First-principles data

When a shorted capacitor of polar (Pca21) Hf0.5Zr0.5O2 (001) between O-ended RuO2(100) electrodes (8 cation planes thick, ordered alloy, rutile RuO2 strained to fit the film, abrupt single-domain model, polarization counted from cubic fluorite, with 1/2 O removed for each outermost cation at its top interface, polarized away from the top interface) is calculated with TASK on r2SCAN+rVV10 geometries (remark: not checked against measurements; sensitive to spin; sensitive to spin in the reference capacitor; the reference film became distorted at an interface), the shift of the top interface's electron barrier from the stoichiometric interface's is -1.74 eV.

When a shorted metal-ferroelectric-metal structure of Pca2_1 ZrO2(001) with Mo(110) as top and bottom electrodes (8 cation planes thick, bcc Mo strained to fit the film, abrupt single-domain model, polarization counted from cubic fluorite, with 1/2 O removed for each outermost cation at its top interface, polarized toward the top interface) is calculated with r2SCAN+rVV10 (remark: not checked against measurements), the shift of the top interface's electron barrier from the stoichiometric interface's is -0.35 eV.

When a shorted capacitor of wurtzite Al0.67Sc0.33N (0001) between Pt(111) electrodes (8 cation planes thick, ordered alloy with zigzag chains of the rarer cation, fcc Pt strained to fit the film, abrupt single-domain model, with 1 N removed and 1 O added for each outermost cation at its top interface, polarized toward the top interface) is calculated with RPBE on r2SCAN+rVV10 geometries (remark: not checked against measurements; a band edge is near the Fermi level in r2SCAN+rVV10, so carriers may spill into the film), the shift of the top interface's electron barrier from the stoichiometric interface's is -2.12 eV.

When an MFM capacitor at V = 0 (film: Pca21 Hf0.5Zr0.5O2 (001), both electrodes: TiN (111) with Ti termination) (8 cation planes thick, ordered alloy, rock-salt TiN strained to fit the film, abrupt single-domain model, polarization counted from cubic fluorite, with 1/2 O removed and 1/2 F added for each outermost cation at its top interface, polarized away from the top interface) is calculated with LDA on r2SCAN+rVV10 geometries (remark: not checked against measurements; the film became distorted at an interface; the reference film became distorted at an interface), the shift of the top interface's electron barrier from the stoichiometric interface's is -0.01 eV.